rev-vdW-DF2 predicts that H2O(ads) → OH(ads) + H(ads) on Ru(10-15) with 2.2 nm⁻² of preadsorbed trimethylenemethane (1.35 nm² cell, tmm: trimethylenemethane) (remark: this method missed its lab check on clean surfaces' barriers; the layer has a lower arrangement that the search missed; counts from the reactant's rearranged layer; the search may have missed a lower arrangement of the layer; any barrier to entering the layer is left out) has a TS energy vs. gas-phase reactant of 0.05 eV.

RPBE//rev-vdW-DF2 predicts that the elementary step MoOCl3* → MoOCl2* + Cl* on C2H5-covered Mo(110) with 3.6 preadsorbed C2H5 per nm² (1.12 nm² cell) (remark: the layer rearranges into a higher form than its reference, and a lower one may exist; further bonds break past the saddle) has a TS energy vs. gas-phase reactant of -1.85 eV and a TS energy shift, covered minus clean surface, gas-referenced of 1.16 eV.

RPBE//rev-vdW-DF2 gives the reaction AlH3(N(CH3)3)* → AlH3* + N(CH3)3* on Ir(111) precovered with 2.5 Me-amd per nm² (1.61 nm² cell, Me-amd: N,N'-dimethylacetamidinate) (remark: the barrier may be too high, as the path starts above the reactants' lowest state) a TS energy vs. gas-phase reactant of 0.53 eV.

r²SCAN+rVV10//rev-vdW-DF2 gives NH3* → NH2* + H* on Cp-precovered Rh(211) (1.7 Cp/nm²) (1.78 nm² cell) (remark: the same calculation in rev-vdW-DF2 missed its lab check on clean surfaces' barriers; the search may have missed a lower arrangement of the layer; any barrier to entering the layer is left out; the slab's lower magnetic state isn't used) a TS energy vs. gas-phase reactant of -0.31 eV.